DFT results

InAgSiTe₄ (space group I-4) | r2SCAN (remark: doubtful: two programs disagree under PBEsol) | mean phonon thermal conductivity κ_ph at a temperature of 300 K 2.171 W m⁻¹ K⁻¹ | lattice contribution to the c-axis thermal conductivity at 300 K 2.139 W m⁻¹ K⁻¹ | κ_l,avg (300 K, no isotope scattering) 2.204 W m⁻¹ K⁻¹
3C-SiC | PET-OMAD-S (machine-learned potential) | mean phonon thermal conductivity κ_ph at a temperature of 300 K 490.4 W m⁻¹ K⁻¹ | κ_l,avg (300 K, no isotope scattering) 573.9 W m⁻¹ K⁻¹ [lab value: thermal conductivity 490 W/(m K) (β)]
ordered Hg₀.₈Zn₀.₂Se (space group R3m) | PBEsol (remark: doubtful: two programs disagree under PBEsol) | mean phonon thermal conductivity κ_ph at a temperature of 300 K 0.934 W m⁻¹ K⁻¹ | κ_L perpendicular to c at 300 K 1.075 W m⁻¹ K⁻¹ | lattice contribution to the c-axis thermal conductivity at 300 K 0.654 W m⁻¹ K⁻¹
ordered Mg₀.₇₅Zn₀.₂₅O (space group P-6m2), uniaxial strain ε = +2% along [11-20] | PET-OMAD-S (machine-learned potential) | mean phonon thermal conductivity κ_ph at a temperature of 300 K 24.70 W m⁻¹ K⁻¹ | κ_L perpendicular to c at 300 K 20.97 W m⁻¹ K⁻¹ | lattice contribution to the c-axis thermal conductivity at 300 K 32.15 W m⁻¹ K⁻¹ | κ_l,avg (300 K, no isotope scattering) 25.65 W m⁻¹ K⁻¹